| formula | symmetry | case | method | remark | result |
|---|---|---|---|---|---|
| TiPtTe₄ | P2/m, monoclinic | P = 2 GPa | PBE+D3(BJ) | - | density of states within about 0.2 eV of the Fermi energy 0.595 states/eV per atom; spin polarization ratio near the Fermi energy 15.22 %; maximum spin magnetic moment on a single atom 0.151 μB |
| SrRuNO₂ | P4/mmm, tetragonal | - | DFT (r2SCAN) | - | density of states within about 0.2 eV of the Fermi energy 0.423 states/eV per atom; spin polarization ratio near the Fermi energy -39.84 %; maximum spin magnetic moment on a single atom 0.621 μB |
| V₄WCN₄ | P3m1, trigonal | - | DFT (PBEsol) | - | density of states within about 0.2 eV of the Fermi energy 0.308 states/eV per atom |
| InTe (indium monotelluride) | P6₃/mmc, hexagonal | - | DFT (PBEsol) | doubtful | density of states within about 0.2 eV of the Fermi energy 0.549 states/eV per atom; mean Fermi speed 4.895 10⁵ m/s; total energy with respect to the I4/mcm structure 84.10 meV per atom |
| TaNb₃Se₆ | Pm, monoclinic | ε_biax = -1% in the (001) plane | PW91+SOC | - | density of states within about 0.2 eV of the Fermi energy 0.416 states/eV per atom |
| WVO₄ | Cmmm, orthorhombic | under biaxial strain of +2% in the (001) plane, other dimensions fixed | DFT (LDA) | - | density of states within about 0.2 eV of the Fermi energy 0.556 states/eV per atom; energy relative to the unstrained structure 16.68 meV per atom; mean in-plane normal stress in the tension-positive convention 13.27 GPa |
| Li2Pt | P63/mmc | - | WC | - | density of states within about 0.2 eV of the Fermi energy 0.138 states/eV per atom |
| Mo₃Ag | P2/m, monoclinic | +3% uniaxial strain parallel to [100] | DFT (PBE) | - | density of states within about 0.2 eV of the Fermi energy 0.741 states/eV per atom |
| Ti3Zr2N5 | R-3m | - | DFT (r2SCAN) | - | density of states within about 0.2 eV of the Fermi energy 0.373 states/eV per atom |
| cubic magnesium stannide | - | P = 1 GPa | LDA+SOC | - | density of states within about 0.2 eV of the Fermi energy 0.097 states/eV per atom |
| Nb3Sb | Pm-3n | -1.6% biaxial strain in the (001) plane | DFT (PBEsol) | doubtful | density of states within about 0.2 eV of the Fermi energy 0.469 states/eV per atom |
| Au₂Ge | P6₃/mmc, hexagonal | lattice parameters set to Au₂In values | DFT (PBEsol) | - | density of states within about 0.2 eV of the Fermi energy 0.307 states/eV per atom |
| TaGeSi | P4/mmm, tetragonal | lattice parameters set to WGeSi values | DFT (PBE) | - | density of states within about 0.2 eV of the Fermi energy 0.250 states/eV per atom |
| NbTa₂O₆ | P3̄m1, trigonal | ε_biax = +2.4% in the (0001) plane | DFT (r2SCAN) | - | density of states within about 0.2 eV of the Fermi energy 0.481 states/eV per atom; energy relative to the unstrained structure 13.22 meV per atom; mean in-plane normal stress in the tension-positive convention 8.343 GPa |
| Ru₃ZnN | Pm3̄m, cubic | - | DFT (PBE) | - | density of states within about 0.2 eV of the Fermi energy 0.951 states/eV per atom |
| CsNaLi₂Cl₆ | P4/mmm, tetragonal | P = 4.5 GPa | DFT (PBEsol) | - | density of states within about 0.2 eV of the Fermi energy 1.250 states/eV per atom |
| Au2AgSb | Amm2 | - | DFT (PBEsol) | doubtful | density of states within about 0.2 eV of the Fermi energy 0.314 states/eV per atom |
| HfTi₃N₄ | R3̄m, rhombohedral | - | DFT (PBEsol) | - | density of states within about 0.2 eV of the Fermi energy 0.369 states/eV per atom |
| rock-salt lanthanum monosulfide | Fm3̄m, cubic | P = 4.5 GPa | DFT (PBE) | - | density of states within about 0.2 eV of the Fermi energy 0.450 states/eV per atom; mean Fermi speed 8.789 10⁵ m/s |
| Fe₅Pt₂Ni₃ | P4/mmm, tetragonal | ε_biax = +1% in the (001) plane | DFT (PBEsol) | - | density of states within about 0.2 eV of the Fermi energy 0.773 states/eV per atom; spin polarization ratio near the Fermi energy -52.35 %; maximum spin magnetic moment on a single atom 2.758 μB; energy relative to the unstrained structure 2.155 meV per atom; mean in-plane normal stress in the tension-positive convention 2.790 GPa |
| TiCuAl₂ | P4/mmm, tetragonal | - | DFT (LDA) | - | density of states within about 0.2 eV of the Fermi energy 0.455 states/eV per atom; mean Fermi speed 4.561 10⁵ m/s |
| cubic LuCu₅ | - | ε_biax = -1% in the (001) plane | DFT (PBEsol) | - | density of states within about 0.2 eV of the Fermi energy 0.531 states/eV per atom; energy relative to the unstrained structure 1.361 meV per atom; mean in-plane normal stress in the tension-positive convention -1.699 GPa |
| NbC (niobium carbide) | P6₃/mmc, hexagonal | lattice parameters set to NbN values | PW91 | - | density of states within about 0.2 eV of the Fermi energy 0.550 states/eV per atom; mean Fermi speed 4.274 10⁵ m/s |
| RuSi₂ | Fm3̄m, cubic | lattice parameters set to NiSi₂ values | DFT (PBEsol) | - | density of states within about 0.2 eV of the Fermi energy 0.618 states/eV per atom; mean Fermi speed 6.284 10⁵ m/s; C11 292.6 GPa; C12 324.9 GPa; C44 -31.21 GPa |